Computed values

bare tungsten(110), reaction HfCp(NMe2)3 → Hf(C5H5)(NMe2)2* + NMe2* (HfCp(NMe2)3 = (cyclopentadienyl)tris(dimethylamido)hafnium) at a full inhibitor layer of benzotriazole (bound by benzotriazole → C6H5N3*; 2.0 per nm²), lateral cell area: 1.48 nm²
functional: rev-vdW-DF2//r2SCAN+rVV10
remark: not checked against measurements
reaction energy from the separated reactants to the adsorbed products: 0.61 eV